First-principles data

crystal; case; method; remark; Cl-H bond length within the adsorbate [Å]
Ti(N(CH3)2)2(HCl)(NH) adsorbed on N/Ti-terminated TiN(100); -; rev-vdW-DF2; -; 1.31
adsorbed HCl on the Si-terminated (011) surface of MnP-type RhSi (axis convention b < a < c); -; rev-vdW-DF2; -; 1.34
HCl on Si-terminated tetragonal MoSi₂(112) at an initial Si adatom coverage of 4.8 × 10¹⁴ cm⁻²; 1.24 nm² cell; rev-vdW-DF2; -; 1.32
HCl adsorbed on Al-terminated RuAl(100) precovered with 20.5 O per nm²; 1.07 nm² cell; rev-vdW-DF2; "the surface itself rearranges; the layer has a lower arrangement that the search missed; may include a further rebuilding of the surface"; 1.33
adsorbed HCl on NiSi(111) (mixed Ni/Si termination, Cl precoverage 3.5 nm⁻²); 1.16 nm² cell; rev-vdW-DF2; -; 1.31